Calculated properties

- monoclinic hafnium oxide (P21/c, No. 14), substitutional Zr on the Hf site complexed with substitutional Ti on the Hf site, spin-1/2 center with charge +1 and roughly C1 symmetry: r²SCAN on HSE06 geometries combined contribution of all hafnium atoms to the net spin magnetisation -0.03 electrons, combined contribution of all oxygen atoms to the net spin magnetisation 1.07 electrons, combined contribution of all titanium atoms to the net spin magnetisation -0.04 electrons, combined contribution of all zirconium atoms to the net spin magnetisation -0.01 electrons